DFT results

| Crystal | Space group | System | Method | Result |
|---|---|---|---|---|
| MgCr3VS8 | R3m | - | DFT-HSE06 | maximum spin magnetic moment on a single atom 3.018 Bohr magnetons |
| AlIr6Fe | P4/mmm, No. 123 | FM configuration | vdW-DF-cx | cell volume per atom 13.8 A^3/atom |